Within r2SCAN shifted to the HSE06 gap, Ag3AsS4 [Pmn2_1, No. 31] is found to have a refractive index for 589 nm light polarised parallel to the a-axis of 2.89, an index of refraction for b-polarized light (589 nm) of 3.00 and a refractive index along the c axis at 589 nm of 2.99.
V2HfSrO8 [C2/m, No. 12] was studied in r2SCAN shifted to the HSE06 gap, where its refractive index (589 nm, nearly ⊥ bc plane) equals 1.96, its index of refraction for b-polarized light (589 nm) equals 1.97 and its refractive index at 5° from [001] at a wavelength of 589 nm equals 2.03.
Sc3TeCl7 [P3m1, No. 156] was studied in r2SCAN+rVV10 shifted to the HSE06 gap, where its refractive index perpendicular to the c axis at 589 nm equals 2.15 and its refractive index along the c axis at 589 nm equals 2.06.
Within r2SCAN shifted to the HSE06 gap, NaNb2O8As [P2_1/c, No. 14] is found to have a refractive index at 6° from [001] at a wavelength of 589 nm of 1.99, an index of refraction for b-polarized light (589 nm) of 2.05 and a refractive index (589 nm, nearly ⊥ bc plane) of 2.06.
InBeNaBr4 [P2_1/m, No. 11] was studied in r2SCAN+rVV10 shifted to the HSE06 gap, where its refractive index at 589 nm in a direction 7° from the a axis equals 2.00, its index of refraction for b-polarized light (589 nm) equals 2.02 and its 589 nm index of refraction with vibration direction nearly normal to (001) equals 2.07.
Within r2SCAN+rVV10 shifted to the HSE06 gap, Na3TlPa2Se6 [C2/m] is found to have a refractive index at 28° from [001] at a wavelength of 589 nm of 2.41, a principal refractive index at 589 nm (20° from b) of 2.55 and a refractive index at 589 nm in a direction 43° from the a axis of 2.86.
CoAlF5 [C2/m] was studied in r2SCAN+U shifted to the HSE06 gap, where its index of refraction for b-polarized light (589 nm) equals 1.43, its refractive index at 589 nm normal to the bc plane equals 1.44 and its refractive index along the c axis at 589 nm equals 1.45.
Within r2SCAN shifted to the HSE06 gap, HfCrKS4 [P2/m, No. 10] is found to have a 589 nm index of refraction with vibration direction nearly normal to (001) of 2.35, a refractive index at 589 nm in a direction 3° from the a axis of 2.86 and an index of refraction for b-polarized light (589 nm) of 2.98.
CrSrKBr6 [P-31c, No. 163] was studied in r2SCAN+U+rVV10 shifted to the HSE06 gap, where its refractive index perpendicular to the c axis at 589 nm equals 1.89 and its refractive index along the c axis at 589 nm equals 1.87.
Within r2SCAN+rVV10 shifted to the HSE06 gap, Tl5CmS4 [C2/m, No. 12] is found to have a refractive index at 589 nm in a direction 23° from the a axis of 3.66, an index of refraction for b-polarized light (589 nm) of 4.06 and a refractive index at 45° from [001] at a wavelength of 589 nm of 4.19.
Within r2SCAN shifted to the HSE06 gap, rhombohedral BiAgSe2 is found to have a refractive index perpendicular to the c axis at 589 nm of 6.04 and a refractive index along the c axis at 589 nm of 6.08.
Within r2SCAN shifted to the HSE06 gap, Ti3Zn2O8 [R-3m, No. 166] is found to have a refractive index perpendicular to the c axis at 589 nm of 2.39 and a refractive index along the c axis at 589 nm of 2.12.